NaIrCdH<sub>6</sub> (space group F-43m) by DFT-r2SCAN => net magnetization 0.00 μ_B/atom